MACE-MPA-0 (machine-learned potential) predicts that Sn4CoRuCa2 (Amm2) (remark: without LO-TO splitting) has an ω_max(Γ) of 188 cm⁻¹.
HSE06 predicts that RhLi4O4 (I4/m) (remark: without LO-TO splitting) has an ω_max(Γ) of 710 cm⁻¹.
PBEsol gives Ti4C2PSe (P-6m2) (remark: without LO-TO splitting) an ω_max(Γ) of 597 cm⁻¹.
r2SCAN predicts that NiPt2Ta3 (P21/m) (remark: without LO-TO splitting) has an ω_max(Γ) of 242 cm⁻¹.
PBEsol predicts that VCrB4 (Pmma) (remark: without LO-TO splitting) has an ω_max(Γ) of 963 cm⁻¹.
PBEsol gives Al2WNb3B2 (P3m1) (remark: without LO-TO splitting) an ω_max(Γ) of 706 cm⁻¹.
r2SCAN+D3(BJ) predicts that CH4 (I-43m) (at p = 1 GPa) (remark: without LO-TO splitting) has an ω_max(Γ) of 3167 cm⁻¹.
LDA predicts that rock-salt NpTe (remark: without LO-TO splitting) has an ω_max(Γ) of 169 cm⁻¹.
PBEsol predicts that PtVGe (P21/m) (remark: without LO-TO splitting) has an ω_max(Γ) of 315 cm⁻¹.
SevenNet-l3i5 (machine-learned potential) predicts that InAlPt2Ta2 (P-4m2) (remark: without LO-TO splitting) has an ω_max(Γ) of 279 cm⁻¹.
MEAM (force field) predicts that Ni3Cr (Pmmm) (remark: without LO-TO splitting) has an ω_max(Γ) of 283 cm⁻¹.
PET-MAD-S 1.6 (machine-learned potential) predicts that BaAg4Sb2 (R-3m) (remark: without LO-TO splitting) has an ω_max(Γ) of 132 cm⁻¹.
SevenNet-l3i5 (machine-learned potential) predicts that Ni2Co3Fe3 (Fmmm) (remark: without LO-TO splitting) has an ω_max(Γ) of 287 cm⁻¹.
PET-OMAD-S (machine-learned potential) gives Nb2Hf3N5 (C2/m) (remark: without LO-TO splitting) an ω_max(Γ) of 583 cm⁻¹.
MACE-MPA-0 (machine-learned potential) predicts that CaCuPH (P63mc) (remark: without LO-TO splitting) has an ω_max(Γ) of 1276 cm⁻¹.
MACE-MPA-0 (machine-learned potential) predicts that VTiO4 (I-4m2) (remark: without LO-TO splitting) has an ω_max(Γ) of 463 cm⁻¹.
PET-OMat-S (machine-learned potential) predicts that Au7Si (Fm-3m) (remark: without LO-TO splitting) has an ω_max(Γ) of 142 cm⁻¹.
MACE-MPA-0 (machine-learned potential) gives NiCo2Zr3Si3 (P3m1) (remark: without LO-TO splitting) an ω_max(Γ) of 311 cm⁻¹.
PET-MAD-S 1.6 (machine-learned potential) gives Pt3Zr5 (P-4m2) (remark: without LO-TO splitting) an ω_max(Γ) of 259 cm⁻¹.
r2SCAN+rVV10 gives C12O12Ru4S4 (I-43m) (remark: without LO-TO splitting) an ω_max(Γ) of 2153 cm⁻¹.
PET-OMAD-S (machine-learned potential) gives Zr3YN4 (P63/mmc) (remark: without LO-TO splitting) an ω_max(Γ) of 534 cm⁻¹.
PET-OMat-S (machine-learned potential) gives PbHgSSe (P3m1) (remark: without LO-TO splitting) an ω_max(Γ) of 170 cm⁻¹.
PET-OMat-S (machine-learned potential) predicts that Sn2Pt2Mg3 (R-3m) (remark: without LO-TO splitting) has an ω_max(Γ) of 302 cm⁻¹.
PBEsol gives Au3Co (I4/mmm) (remark: not the ground state; without LO-TO splitting) an ω_max(Γ) of 176 cm⁻¹.
MACE-MPA-0 (machine-learned potential) predicts that RuLaGe2 (P21/m) (remark: without LO-TO splitting) has an ω_max(Γ) of 255 cm⁻¹.
MACE-MPA-0 (machine-learned potential) predicts that Ir2Mo5Ti (P-4m2) (remark: without LO-TO splitting) has an ω_max(Γ) of 226 cm⁻¹.
PET-MAD-S 1.6 (machine-learned potential) predicts that Ba4AsTe3 (Pm-3m) (remark: without LO-TO splitting) has an ω_max(Γ) of 114 cm⁻¹.
PET-MAD-S 1.6 (machine-learned potential) gives PdAg2O2 (Immm) (-1% (010) biaxial strain) (remark: without LO-TO splitting) an ω_max(Γ) of 507 cm⁻¹.
PET-MAD-S 1.6 (machine-learned potential) gives Y4Ag3Zn (P4/mmm) (remark: without LO-TO splitting) an ω_max(Γ) of 157 cm⁻¹.
WC gives PtS (P42/mmc) (remark: without LO-TO splitting) an ω_max(Γ) of 472 cm⁻¹.
PBEsol gives ordered Ge0.75Si0.25 (P21/m) (+2% (001) biaxial strain) (remark: without LO-TO splitting) an ω_max(Γ) of 443 cm⁻¹.
PBEsol predicts that Sr4Bi2S (I4/mmm) (remark: without LO-TO splitting) has an ω_max(Γ) of 332 cm⁻¹.